Calculated properties

When YGaSc4Al4N10 (space group C2) is calculated with PBE0 (remark: doubtful: it includes the strain energy of another functional's geometry), the energy of mixing from YSc2Al2N5 and GaSc2Al2N5 in the C2/m structure is -0.632 meV/atom.